DFT results

SiO2 (space group Fddd), neutral Si vacancy, 36-atom cell | r²SCAN+D3(BJ) | net spin moment of the cell: 4 μB | largest spin moment on one atom: 0.863 μB
trigonal TiSnS$_{3}$Te (space group P3m1), neutral Te self-interstitial, supercell of 24 atoms | optB88-vdW | density of states within about 0.4 eV of the Fermi level: 0.378 states/eV per atom